Calculated properties

According to DFT (PBEsol), BeZn5SSe5 (Pm, monoclinic) has a hole mass (harmonic mean over directions) of 0.283 m_e, a shear modulus (Hill average) of 32.06 GPa, a Young's modulus (Hill average) of 83.24 GPa, a Poisson's ratio (Hill average) of 0.298 and a longitudinal speed of sound in a polycrystal of 4.696 km/s. According to DFT (PBEsol), CdHg2ZnS4 (Amm2) (remark: doubtful: the gap is so narrow that the bands may be inverted) has a hole mass (harmonic mean over directions) of 0.118 m_e. At the DFT (r2SCAN) level, RbLiO (F-43m, cubic) (remark: doubtful) shows a hole mass (harmonic mean over directions) of 2.989 m_e. At the SCAN+rVV10 level, In2GaAl2Sb5 (Imm2, orthorhombic) shows a hole mass (harmonic mean over directions) of 0.080 m_e.